LAK run on tetragonal Ag2CuSbTe4 (space group I-4) finished: calculated band-gap energy = 0.0 eV
OFR2 run on L11 PtCu, (10-10) plane strained biaxially by +1.6% finished: near-Fermi-level density of states (DOS, window half-width ≈ 0.2 eV) = 0.428 states/eV per atom, mean Fermi velocity ⟨v_F⟩ = 7.432 10⁵ m/s, strain energy = 6.715 meV atom⁻¹, average of the two in-plane principal stresses (tension taken as positive) = 5.350 GPa
HSE06 run on BaRhBiO6 (space group P-31c) finished: maximum atom-resolved spin moment = 1.141 μ_B
r²SCAN+rVV10 run on orthorhombic MnCu2B4 (space group Immm) (remark: doubtful) finished: orbital magnetic moment of the most magnetic element = -0.010 μ_B
PBEsol run on CoNi7B4 (space group Cmm2) finished: atomic volume = 8 Å³/atom
optB88-vdW run on Cs2PoI6 (space group Fm-3m), +4.5% biaxial strain in the (110) plane finished: strain energy = 13.83 meV atom⁻¹, average of the two in-plane principal stresses (tension taken as positive) = 0.938 GPa
rVV10 run on monoclinic C4H21NO6 (space group P21/m), at 2 gigapascals finished: calculated band-gap energy = 4.5 eV
PET-OMat-S (machine-learned potential) run on V4W3 (space group I4/mmm), +2.4% shear strain between [110] and [001] finished: strain energy = 1.027 meV atom⁻¹, shearing stress = 0.933 GPa
evGW0@r²SCAN run on rhombohedral Al6BAs7 (space group R3m) finished: calculated smallest valence-to-conduction band gap at the same k-point = 1.306 eV
EAM (force field) run on orthorhombic ordered TaW0.25Mo0.75 (space group Fmmm) finished: transverse sound velocity v_t of the polycrystalline aggregate = 2.479 km/s, Debye characteristic temperature from elastic data = 323.1 K
PBEsol run on cubic Y2MnS4 (space group Fd-3m), +1% strain applied along the [001] axis finished: atomic volume = 23 Å³/atom
r²SCAN run on orthorhombic VPd5 (space group Cmmm), (100) plane strained biaxially by -0.8% finished: lattice parameter a = 3.924 Å, cell length b = 11.56 Å, unit-cell parameter c = 3.868 Å, mass per unit volume = 11.03 g/cc, mean distance to the closest neighbouring atom = 2.697 Å, min. V–1NN distance = 2.704 Å
PBEsol run on tetragonal Ca4V3O10 (space group I4/mmm) (remark: doubtful) finished: atomic volume = 11 Å³/atom
SG4 run on tetragonal Y3Os2Au (space group P4/mmm) (remark: without LO-TO splitting) finished: top zone-centre optical mode = 224 1/cm
r²SCAN run on rhombohedral RuAgF6 (space group R-3), +1.2% strain applied along the [0001] axis finished: calculated band-gap energy = 0.8 eV
r²SCAN run on monoclinic NaZrPO5 (space group C2/c), (001) plane strained biaxially by +1.2% finished: lattice parameter a = 7.018 Å, cell length b = 8.844 Å, unit-cell parameter c = 7.449 Å, mass per unit volume = 3.599 g/cc, mean distance to the closest neighbouring atom = 1.739 Å, min. P–1NN distance = 1.540 Å
r²SCAN+SOC run on orthorhombic Sc2PbSb (space group Cmcm) finished: atomic volume = 25 Å³/atom
HSE06 run on AgAlPbTe4 (space group I-4) (remark: doubtful) finished: calculated band-gap energy = 0.4 eV
r²SCAN run on tetragonal Ti2Cu3 (space group P4/nmm), +2.25% [100]/[001] shear strain finished: near-Fermi-level density of states (DOS, window half-width ≈ 0.2 eV) = 0.341 states/eV per atom, spin polarization near E_F = -1.16 %, maximum atom-resolved spin moment = 0.361 μ_B, strain energy = 1.850 meV atom⁻¹, shearing stress = 1.909 GPa
HSE06 run on tetragonal Y3Si2C2 (space group I4/mmm) finished: near-Fermi-level density of states (DOS, window half-width ≈ 0.2 eV) = 0.446 states/eV per atom
GW (G0W0@PBEsol) run on tetragonal K2TlNbO4 (space group I-42m) finished: calculated smallest valence-to-conduction band gap at the same k-point = 5.113 eV
HSE06 run on tetragonal Fr2NaLiTe2 (space group P-4m2) finished: ΔE_f = -1.1 eV/atom
PBEsol run on hexagonal YRu2Cd3 (space group P6/mmm), at 5 gigapascals finished: atomic volume = 19 Å³/atom
LAK run on cubic ordered Ge0.75Sn0.25 (space group Fm-3m) (remark: doubtful) finished: mean Fermi velocity ⟨v_F⟩ = 11.21 10⁵ m/s
MACE-MPA-0 (machine-learned potential) run on Ba4Ge2N4Br2ICl (space group P1) finished: ΔE_f = -1.1 eV/atom
r²SCAN run on hexagonal SrLa2Ag3Au3 (space group P-62m), using the SrLa2Cu3Ag3 cell parameters finished: near-Fermi-level density of states (DOS, window half-width ≈ 0.2 eV) = 0.576 states/eV per atom
WC run on Rb2Sc2P2S (space group I4/mmm) finished: near-Fermi-level density of states (DOS, window half-width ≈ 0.2 eV) = 0.337 states/eV per atom
PET-MAD-S 1.6 (machine-learned potential) run on triclinic MgCdHg2Se4 (space group P-1), (010) plane strained biaxially by +1.2% finished: strain energy = 0.913 meV atom⁻¹, average of the two in-plane principal stresses (tension taken as positive) = 0.436 GPa
vdW-DF run on SrAuAs (space group P-6m2) finished: calculated band-gap energy = 0.0 eV
r²SCAN run on Ti3Co2Si3 (space group Cmcm), -2.4% uniaxial strain along [010] finished: longest Co bond length in the first coordination shell = 2.336 Å, average Poisson strain = 0.725 %
PBEsol run on cubic Ga4As3Bi (space group P-43m) finished: bulk modulus B_0 = 60 GPa
r²SCAN+D3(BJ) run on C12H6Se6 (space group C2/c) finished: CBM effective mass = 1.99 m0